DFT results

crystal; space group; case; method; remark; result
SnZrPb2O6; P4/mmm; -; GGA-PBE; -; hole mass (harmonic mean over directions) 0.454 m_e
AlGaP2; Pmc2_1; -; DFT-LDA; doubtful: it includes the strain energy of another functional's geometry; formation energy -0.52 eV per atom
Hf3ZrN4; Cmmm; +0.5% uniaxial strain along [001]; GGA-PBE; -; "density of states within about 0.2 eV of the Fermi level 0.325 states/eV per atom; energy relative to the unstrained cell 0.339 meV/atom; uniaxial stress, positive in tension 1.743 GPa"
L10 FeNi; -; (001) in-plane biaxial strain of -4.5%; PET-OMat-S (machine-learned potential); -; "energy relative to the unstrained cell 25.54 meV/atom; mean in-plane stress, positive in tension -7.035 GPa"
PtHfSe4; P2/m; (100) in-plane biaxial strain of +2.4%; PBE+D3(BJ); -; "lattice constant a 5.744 Å; lattice constant b 3.831 Å; lattice constant c 6.246 Å; density 8.336 g/cm³; mean distance to the nearest neighbour 2.584 Å; shortest distance from Se to its first shell of neighbours 2.557 Å"
Zn3Sn5S7Se; P3m1; -; PET-OMat-S (machine-learned potential); -; formation energy -0.46 eV per atom
AlB3N3Sb; Pmm2; -; PBE+D3(BJ); -; "density 2.565 g/cm³; mean distance to the nearest neighbour 1.551 Å; lattice constant a 2.627 Å; lattice constant b 6.711 Å; lattice constant c 8.196 Å; mean distance from the Sb site to its first shell of neighbours 2.337 Å"
NiRuGeSi; P4mm; -; GGA-PBEsol; -; formation energy -0.36 eV per atom